CsBaBi2O6 (space group #225) was studied in r2SCAN+rVV10, from the optical spectrum, where its free-carrier plasma frequency ω_p equals 3.86 eV.

Within r2SCAN+D4, PtGa2V2Te7 (space group #156) (remark: the magnetic order is undecided) is found to have a magnetic moment per atom of 0.36 Bohr magnetons per atom.

Fe3Sb (space group #59) was studied in r2SCAN, where its density equals 7.08 g cm⁻³, its energy above the lowest-energy combination of other phases equals 114 meV/atom, its cohesive energy equals 4.02 eV atom⁻¹ and its Fermi-level density of states equals 0.51 per eV per atom.

Within r2SCAN+U, CdMnAlF7(021) surface (space group #11) is found to have a surface formation energy of 0.47 J m⁻².

PbGeTeSe (space group #31) was studied in r2SCAN+rVV10, where its cell volume per atom equals 28.1 Å³ per atom.

La2NpO4S (space group #166) was studied in r2SCAN+U, where its cell volume per atom equals 17.3 Å³ per atom.

Within r2SCAN+rVV10, Sn4SiTe5(10-14) surface (space group #160) is found to have a surface formation energy of 0.40 J m⁻².

Ag2ZnSiTe4 (space group #121) was studied in r2SCAN+rVV10, where its heat of formation equals -0.16 eV atom⁻¹.

BeSiS3 (space group P42/mcm) was studied in r2SCAN, where its cell volume per atom equals 18.6 Å³ per atom.

Within r2SCAN+rVV10, Ba2CaSb2 (space group #62) (temperature: 300) is found to have a maximum directional lattice thermal conductivity at 300 K from the Boltzmann transport equation with r2SCAN of 0.68 W/mK, a lattice contribution to the thermal conductivity at 300 K (directional average, single isotope per element, r2SCAN + BTE) of 0.53 W/mK, a r2SCAN BTE 4ph share of heat-carrying phonon scattering at T = 300 K of 14.0 %, a cutoff MFP giving half of the total lattice thermal conductivity at 300 K by the BTE with the r2SCAN meta-GGA of 7.1 nm, a lattice thermal conductivity along the a axis at 300 K from the Boltzmann transport equation with r2SCAN of 0.38 W/mK and a r2SCAN lattice thermal conductivity κ_L in the b direction at 300 K from the phonon Boltzmann equation of 0.68 W/mK.

Within r2SCAN+U, Mg3Ni2Mn3O8 (space group #166) is found to have a heat of formation of -2.17 eV atom⁻¹.

HgNbHSe2 (space group #187) was studied in HSE06, where its theoretical lowest direct bandgap equals 1.36 eV.